Simulation summary

Calculations on Al1 Ga2 O7 Sb1 [Cm] with r2SCAN yield a volume per atom of 11.9 Å³/atom.

With HISS, we obtain for Ge2 Rh1 [I4/mcm] a volume per atom of 15.2 Å³/atom.

With HISS, we obtain for Au1 Pd1 [R-3m] a volume per atom of 16.2 Å³/atom.

Calculations on Cu1 Pd5 Zn2 [I4/mmm] with PBEsol yield a volume per atom of 13.8 Å³/atom.

With SCAN, we obtain for Au1 Hf1 [P4/mmm] a volume per atom of 18.4 Å³/atom.

With HSE06+D3(BJ), we obtain for Se5 V2 [P21/m] a volume per atom of 21.6 Å³/atom.

With HISS, we obtain for B4 Ga3 P7 [I-4m2] (-2% (100) biaxial strain) a volume per atom of 14.3 Å³/atom.

With BEEF-vdW, we obtain for Cr1 Mo1 Ni8 [P4/m] a volume per atom of 11.4 Å³/atom.

With r2SCAN, we obtain for GaAl5N6 [P3m1] (-2% uniaxial strain along [0001]) a volume per atom of 10.4 Å³/atom.

With r2SCAN, we obtain for As4 Ca1 La1 Mg4 [C2/m] a volume per atom of 23.7 Å³/atom.

Calculations on Co2 Si2 Zr1 [I4/mmm] with PET-OMat-S (machine-learned potential) yield a volume per atom of 13.6 Å³/atom.

Calculations on Fe1 Hg1 Zr2 [P4/mmm] with r2SCAN yield a volume per atom of 19.3 Å³/atom.